We ran r2SCAN meta-GGA on the As–vacancy pair (E center) (AsGe–VGe) in diamond-cubic Ge (defect charge -1, lattice constants taken from experiment) (remark: the ground state's spin is unsure) and found that its Bader charge of Ge (one atom 5.0 Å from the defect's centre) is -0.02 e and its Bader charge of Ge (one atom 5.8 Å from the defect's centre) is -0.02 e.
When Ge on Si's site in IrSi (space group Pnma) is calculated with r2SCAN meta-GGA, the Bader charge of Ge is 0.56 e, the magnetic moment of Ge is 0 μB, the relaxation volume is 2.4 Å³, the shortest Ge-Ir distance is 2.49 Å and the shortest Ge-Si distance is 2.74 Å.
When Ge replacing N (GeN) in Ti₂CN (space group I4₁/amd) (ordered alloy) is calculated with r2SCAN meta-GGA, the Bader charge of Ge is -1.08 e, the magnetic moment of Ge is 0 μB, the relaxation volume is 14.1 Å³ and the shortest Ge-Ti distance is 2.33 Å.
When Ge replacing Ru (GeRu) in RuSi (space group Pm-3m) is calculated with r2SCAN meta-GGA, the Bader charge of Ge is -0.12 e, the magnetic moment of Ge is 0 μB, the relaxation volume is 6.5 Å³, the shortest Ge-Si distance is 2.60 Å and the shortest Ge-Ru distance is 2.90 Å.
When Ge hopping between interstitial positions in Ta₄N₅ (space group I4/m) is calculated with r2SCAN meta-GGA, the Bader charge of Ge (at the transition state) is 1.30 e, the magnetic moment of Ge (at the transition state) is 0 μB, the relaxation volume (at the transition state) is 16.7 Å³ and the shortest Ge-N distance (at the transition state) is 1.99 Å.